DFT results

DFT (r2SCAN) predicts that Si on the Ga site (next to 2 Ga, 3 Hf and 4 Zr) in Ga2 Hf1 Zr1 (Cc) (1 in 16) has a substitution energy of -0.62 eV.
DFT (r2SCAN) gives Al on the Si site in monoclinic Pt3Si (1 in 8) a substitution energy of -0.70 eV.
DFT (PBEsol) gives In on the Ga site (site 1 of 2) in Al1 Ga2 N3 (P31m) (1 in 12) a substitution energy of 1.63 eV.
optB88-vdW predicts that Al on the Zn site in Cd1 Hg2 S4 Zn1 (R3m) (1 in 4) has a substitution energy of -0.22 eV.
PET-MAD-S 1.6 (machine-learned potential) gives As on the S site (next to 5 Pb and 1 Sn) in Pb4 S5 Sn1 (C2/m) (1 in 15) a substitution energy of 1.32 eV.
r2SCAN+D3(BJ) predicts that Cd on the In site (site 2 of 7) in Ga1 In7 S2 Se6 (P3m1) (1 in 21) has a substitution energy of 0.97 eV.
DFT (r2SCAN) gives Ga substituting for Pt in A15 V3Pt (Pm-3n) (1 in 8) a substitution energy of 0.55 eV.
r2SCAN+rVV10 predicts that Ni on the Co site in a sheet of Co1 O2 (1 in 12) has a substitution energy of 0.36 eV.
DFT (PBEsol) predicts that Zn substituting for Mo in γ-MoC (P-6m2) (1 in 18) has a substitution energy of 4.34 eV.
hybrid DFT (HSE06) predicts that W substituting for Mo in Mo6BiSe8 (R-3) (1 in 12) (remark: doubtful: the cells may differ in a second way, such as a distortion that only some of them made, so their differences needn't come from the stated change) has a substitution energy of 0.47 eV.
DFT (PBEsol) predicts that Al on the Ga site in Co1 Ga2 Mn1 (I4/mmm) (1 in 16) has a substitution energy of -0.38 eV.
hybrid DFT (HSE06) gives Pt on the Ag site in Ag1 Ba1 Pd1 (P-6m2) (1 in 12) (remark: doubtful) a substitution energy of -0.74 eV.
hybrid DFT (HSE06) gives Y on the Ca site in Ca1 O5 Sr4 (I4/m) (1 in 4) (remark: doubtful: it includes the strain energy of another functional's geometry) a substitution energy of 0.26 eV.
DFT (r2SCAN) predicts that Y on the Ca site (next to 4 Ca and 12 Pd) in Ba1 Ca3 Pd8 (P3m1) (1 in 9) has a substitution energy of -0.35 eV.
SevenNet-l3i5+D3(BJ) (machine-learned potential) gives Ga on the In site (next to 3 As and 1 Sb) in Al2 As2 In1 Sb1 (Pm) (1 in 4) a substitution energy of -0.31 eV.
hybrid DFT (HSE06) gives Hf on the La site (12-fold site) in La2 Sn5 (P2/m) (1 in 8) (remark: doubtful: this method may have relaxed the cell to another structure than the given one) a substitution energy of 2.50 eV.
hybrid DFT (HSE06) predicts that Cu on the B site in Ag1 B1 C4 N4 (P-43m) (1 in 4) has a substitution energy of 4.31 eV.
hybrid DFT (HSE06) gives Bi at a substitutional site in bct In (1 in 32) a substitution energy of 0.13 eV.
DFT (PBEsol) gives In substituting for Al (next to 1 N) in Al8C3N4 (R-3m) (1 in 24) a substitution energy of 2.75 eV.
hybrid DFT (HSE06) predicts that W substituting for V (13-fold site) in V3Pd2 (I4/mmm) (1 in 15) has a substitution energy of 0.62 eV.
DFT (r2SCAN) gives Ir on the Ga site in Ga2 Te5 (I4/m) (1 in 8) a substitution energy of 2.05 eV.
DFT (r2SCAN) predicts that S on the Se site (site 4 of 6) in Al2 Cu3 Ga1 Se6 (C2) (1 in 12) has a substitution energy of -0.35 eV.
DFT (PBEsol) predicts that Y on the vanadium site in Pt3 V1 (Pm-3m) (1 in 8) has a substitution energy of -1.73 eV.
DFT-LDA predicts that Sn on the Al site in Al1 As3 In7 Sb5 (P3m1) (1 in 4) (remark: doubtful: it includes the strain energy of another functional's geometry) has a substitution energy of 0.73 eV.